## Ca2TeSe (R-3m)
r2SCAN+rVV10 results
magnetic moment: 0.00 μB/atom

## ZnGa3ON3 (P1)
r2SCAN+rVV10 results
magnetic moment: 0.00 μB/atom

## Y8O10(O2)F2 (P-1)
r2SCAN results
magnetic moment: 0.00 μB/atom

## SrYSc2Si2S2 (Pmmn)
r2SCAN results
magnetic moment: 0.00 μB/atom

## Ba2Au2Zn (Immm)
r2SCAN results
magnetic moment: 0.00 μB/atom

## NiIn5Nb6O24 (P-1)
r2SCAN results
magnetic moment: 0.00 μB/atom

## Ti6TaZn3Ga18 (R-3)
r2SCAN results
magnetic moment: 0.00 μB/atom

## Mg15AlGe16CSb31 (P1)
HSEsol results
magnetic moment: 0.00 μB/atom

## MnNb3O6 (P6322)
r2SCAN results
magnetic moment: 0.47 μB/atom

## VSbO5 (C2/c)
r2SCAN+U+rVV10 results
magnetic moment: 0.00 μB/atom

## CaLa2Al2TiO9 (P3c1)
r2SCAN results
magnetic moment: 0.00 μB/atom

## Sc2ZrN3 (I4/mmm)
r2SCAN results
magnetic moment: 0.00 μB/atom

## Tm(HCO2)3 (thulium(III) formate) (R3m)
r2SCAN+rVV10 results
remark: 4f moments left out
magnetic moment: 0.00 μB/atom

## Cs2InO2 (Ibam)
r2SCAN+rVV10 results
magnetic moment: 0.00 μB/atom

## matlockite (PbClF) (P4/nmm)
r2SCAN+rVV10 results
magnetic moment: 0.00 μB/atom

## Li2TaVO6 (R3)
r2SCAN+rVV10 results
magnetic moment: 0.00 μB/atom

## Si3O5 (P1)
r2SCAN+U results
magnetic moment: 0.00 μB/atom

## Co5Be4Al (P4/mmm)
r2SCAN results
magnetic moment: 0.00 μB/atom

## LiCa4YMg2S8 (C2/m)
r2SCAN results
magnetic moment: 0.00 μB/atom

## Fe15Pd44Be (P4/m)
r2SCAN results
magnetic moment: 1.09 μB/atom

## GeSi7 (I-42m)
r2SCAN results
magnetic moment: 0.00 μB/atom

## ZnAlON (R32)
r2SCAN results
magnetic moment: 0.00 μB/atom

## Ge5Si11 (P1)
HSE06 results
magnetic moment: 0.00 μB/atom

## Zn2TaN3 (Imm2)
HSE06 results
magnetic moment: 0.00 μB/atom

## Ni5B4 (P21/m)
revTPSS results
magnetic moment: 0.00 μB/atom

## SiAs2 (Pnma)
r2SCAN results
magnetic moment: 0.00 μB/atom

## Pb4Bi5Te5 (Imm2)
r2SCAN+rVV10 results
magnetic moment: 0.00 μB/atom

## Ca8Zn2Zr3O16 (C2/m)
r2SCAN results
magnetic moment: 0.00 μB/atom

## MgAl2SnN4 (Pmn21)
r2SCAN results
magnetic moment: 0.00 μB/atom

## Mg35Mn4GeO40 (Cm)
r2SCAN+U results
magnetic moment: 0.00 μB/atom

## LiAlTe2 (lithium aluminum ditelluride) (I-42d)
r2SCAN+rVV10 results
magnetic moment: 0.00 μB/atom

## Sc3CuZn2N (Imma)
r2SCAN results
magnetic moment: 0.00 μB/atom